Calculations on Ba3Sr in P4/mmm with GGA-PBEsol yield a calculated energy gap of 0.0 eV.